Si$_{29.7}$Na$_{4.3}$Ca$_{2.2}$O$_{63.8}$ glass by r2SCAN+rVV10 (remark: a learned potential made the glass; this method failed its lab check; its conductivities tend to be low) → κ$_{AF}$ at 300 K 0.864 W/m-K, thermal diffusivity D at T = 300 K 0.486 mm²/s
AsSe glass (atomic ratio As:Se = 18:82) by r2SCAN+rVV10 (remark: a learned potential made the glass; this method failed its lab check; its conductivities tend to be low) → κ$_{AF}$ at 300 K 0.141 W/m-K, thermal diffusivity D at T = 300 K 0.109 mm²/s
Hf$_{21.4}$Al$_{14.3}$O$_{64.3}$ glass by r2SCAN+rVV10 (remark: a learned potential made the glass; this method failed its lab check; its conductivities tend to be low) → κ$_{AF}$ at 300 K 0.894 W/m-K, thermal diffusivity D at T = 300 K 0.349 mm²/s
amorphous (SiO₂)₀.₇₅₈(Al₂O₃)₀.₂₄₂ by r2SCAN+rVV10 (remark: a learned potential made the glass; this method failed its lab check; its conductivities tend to be low) → κ$_{AF}$ at 300 K 0.918 W/m-K, thermal diffusivity D at T = 300 K 0.508 mm²/s
amorphous Ta48Hf26Al15Nb11 oxide by r2SCAN+rVV10 (remark: a learned potential made the glass; this method failed its lab check; its conductivities tend to be low) → κ$_{AF}$ at 300 K 0.702 W/m-K, thermal diffusivity D at T = 300 K 0.311 mm²/s
Ta$_{16}$Ti$_{14.7}$O$_{69.3}$ glass by r2SCAN+rVV10 (remark: a learned potential made the glass; this method failed its lab check; its conductivities tend to be low) → κ$_{AF}$ at 300 K 0.806 W/m-K, thermal diffusivity D at T = 300 K 0.338 mm²/s
SnGeSe glass (atomic ratio Sn:Ge:Se = 10:26:64) by r2SCAN+rVV10 (remark: a learned potential made the glass; this method failed its lab check; its conductivities tend to be low) → κ$_{AF}$ at 300 K 0.152 W/m-K, thermal diffusivity D at T = 300 K 0.116 mm²/s
Bi$_{12.8}$Al$_{7}$Te$_{16.8}$O$_{63.4}$ glass by r2SCAN+rVV10 (remark: a learned potential made the glass; this method failed its lab check; its conductivities tend to be low) → κ$_{AF}$ at 300 K 0.470 W/m-K, thermal diffusivity D at T = 300 K 0.232 mm²/s
Al$_{11.1}$Ta$_{2.4}$Te$_{21.2}$O$_{65.2}$ glass by r2SCAN+rVV10 (remark: a learned potential made the glass; this method failed its lab check; its conductivities tend to be low) → κ$_{AF}$ at 300 K 0.551 W/m-K, thermal diffusivity D at T = 300 K 0.266 mm²/s
amorphous Zn60In24W16 oxide by r2SCAN+rVV10 (remark: a learned potential made the glass; this method failed its lab check; its conductivities tend to be low) → κ$_{AF}$ at 300 K 0.706 W/m-K, thermal diffusivity D at T = 300 K 0.276 mm²/s
Si$_{26.5}$Ba$_{10.3}$O$_{63.2}$ glass by r2SCAN+rVV10 (remark: a learned potential made the glass; this method failed its lab check; its conductivities tend to be low) → κ$_{AF}$ at 300 K 0.617 W/m-K, thermal diffusivity D at T = 300 K 0.347 mm²/s
amorphous Nb35Ti35Ta30 oxide by r2SCAN+rVV10 (remark: a learned potential made the glass; this method failed its lab check; its conductivities tend to be low) → κ$_{AF}$ at 300 K 0.829 W/m-K, thermal diffusivity D at T = 300 K 0.363 mm²/s